DFT-r2SCAN gives Ca3Al2O6 [I4/mmm] (at 300 K) a lattice thermal conductivity within one 100 nm grain (a) of 7.2 W/(m K), a lattice thermal conductivity within one 100 nm grain (b) of 7.2 W/(m K) and a lattice thermal conductivity within one 100 nm grain (c) of 3.6 W/(m K).
DFT-r2SCAN gives α-antimony tetroxide (at 300 K) a lattice thermal conductivity within one 100 nm grain (a) of 4.8 W/(m K), a lattice thermal conductivity within one 100 nm grain (b) of 3.1 W/(m K) and a lattice thermal conductivity within one 100 nm grain (c) of 3.4 W/(m K).
DFT-r2SCAN predicts that BaMg3(CO3)4 [R32, rhombohedral] (at 300 K) has a lattice thermal conductivity within one 100 nm grain (a) of 2.4 W/(m K), a lattice thermal conductivity within one 100 nm grain (b) of 2.4 W/(m K) and a lattice thermal conductivity within one 100 nm grain (c) of 2.1 W/(m K).
DFT-r2SCAN predicts that Tm(SO4)(OH) [P21/c, monoclinic] (at 600 K) has a lattice thermal conductivity within one 100 nm grain (a) of 1.2 W/(m K), a lattice thermal conductivity within one 100 nm grain (b) of 1.0 W/(m K) and a lattice thermal conductivity within one 100 nm grain (c) of 1.2 W/(m K).
r2SCAN+U predicts that Sr6MnIn(BO3)6 [P-1, triclinic] (at 600 K) has a lattice thermal conductivity within one 100 nm grain (a) of 1.3 W/(m K), a lattice thermal conductivity within one 100 nm grain (b) of 1.3 W/(m K) and a lattice thermal conductivity within one 100 nm grain (c) of 1.2 W/(m K).
DFT-r2SCAN gives BaCa4Cu2N4 [P4/ncc, tetragonal] (at 300 K) a lattice thermal conductivity within one 100 nm grain (a) of 2.3 W/(m K), a lattice thermal conductivity within one 100 nm grain (b) of 2.3 W/(m K) and a lattice thermal conductivity within one 100 nm grain (c) of 3.5 W/(m K).
r2SCAN+rVV10 gives ytterbium oxybromide (YbOBr) [P4/nmm, tetragonal] (at 300 K) a lattice thermal conductivity within one 100 nm grain (a) of 6.9 W/(m K), a lattice thermal conductivity within one 100 nm grain (b) of 6.9 W/(m K) and a lattice thermal conductivity within one 100 nm grain (c) of 0.43 W/(m K).
DFT-r2SCAN gives ScAs3O9 [Cc, monoclinic] (at 300 K) a lattice thermal conductivity within one 100 nm grain (a) of 1.6 W/(m K), a lattice thermal conductivity within one 100 nm grain (b) of 1.5 W/(m K) and a lattice thermal conductivity within one 100 nm grain (c) of 1.4 W/(m K).